| Compound | Symmetry | Case | Method | DOS within ~0.4 eV of EF [states/eV per atom] |
|---|---|---|---|---|
| cubic ordered Hf0.5Zr0.5V2 | F-43m | point defect W(Hf), 1 out of 4 | HSE03 | 1.507 |